Calculated properties

rev-vdW-DF2 gives a bilayer of α-In2Se3-type In2S3 (fourfold side down) on α-In2Se3-type In2S3 (fourfold side up) in AcBbA AbBcA stacking (ε_xx = ε_yy = -4%, atomic planes listed from the bottom, A/B/C for anions and a/b/c for cations) (remark: not checked against measurements; a layer's own planes slip at some shifts, so it may keep its form only by symmetry) a ΔE relative to AcBbA BcCaB stacking of 72.06 meV per unit cell and a vertical separation between the closest atomic planes of neighboring layers of 3.665 Å.